## ZrTi2VN4 (R-3m, #166), substitutional C on the N site (C_N) (next to 3 Ti and 3 Zr), 1 in 16
r²SCAN results
lattice constant a: 3.044 Å
lattice constant c: 29.77 Å
mean distance from the doped site to its 6 nearest neighbours: 2.168 Å
change in volume per atom: 0.653 %

## Y5Sn3 (I4/mcm, #140)
r²SCAN results
lattice constant a: 12.01 Å
lattice constant c: 6.252 Å
density: 5.894 g/cm³
mean distance to the nearest neighbour: 3.152 Å
shortest distance between two atoms: 3.126 Å

## Mg5Sb (Cmmm, #65)
rMS-RPBEl results
density of states within about 0.4 eV of the Fermi level: 0.394 states/eV per atom

## NaLuSe2 (R-3m, #166), (11-20) face, 10.0 Å film
PBEsol results
calculated smallest direct gap: 1.623 eV

## TiTaSn (I4/mmm, #139), (001) face, 21.9 Å film
rVV10 results
calculated band gap: 0.0 eV

## TiPo (P6_3/mmc, #194), (10-10) face, 6.5 Å film
PBEsol results
density of states within about 0.2 eV of the Fermi level: 1.012 states/eV per atom

## LiCd2La3Pd3 (Amm2, #38)
PBEsol results
calculated band gap: 0.0 eV

## Y2IrIn (P4/mmm)
r2SCAN+SOC results
remark: doubtful
density of states within about 0.2 eV of the Fermi level: 0.429 states/eV per atom

## MoIrCo2 (P4/mmm, #123)
PBEsol results
lattice constant a: 3.686 Å
lattice constant c: 3.613 Å

## MgZn2Se2S (Cm, #8)
PBEsol results
calculated band gap: 1.8 eV

## CrAg7 (Fm-3m, #225), neutral Ag monovacancy (V_Ag) (next to 12 Ag), 32-atom cell, Cr-rich
PET-OMat-S (machine-learned potential) results
formation energy: 1.0 eV

## Ta2W2MoS10 (Cm, #8)
N12 results
remark: doubtful: it includes the strain energy of another functional's geometry
formation energy: -0.9 eV/atom

## Sr5Se4Te (I4/m, #87), (100) face, 5.0 Å film
PBEsol+D3(BJ) results
electron affinity: 1.6 eV

## Ca3Zn (Pnma, #62), (010) face, 9.9 Å film
PBEsol results
density of states within about 0.2 eV of the Fermi level: 1.149 states/eV per atom

## Mg3TiCoRh3 (I2_12_12_1, #24)
PBEsol results
volume: 14 Å³/atom

## Cu5SnAs (P4/mmm), P substituting for As, 1 in 4
r²SCAN results
lattice constant a: 4.019 Å
lattice constant c: 6.235 Å
mean distance from the doped site to its 8 nearest neighbours: 2.349 Å
change in volume per atom: -1.238 %